DFT results

1. Li3ScTiV3Co5Ge5 (P1, triclinic): r2SCAN+rVV10 ρ 6.75 g cm⁻³, cohesive energy Ec 4.53 eV/atom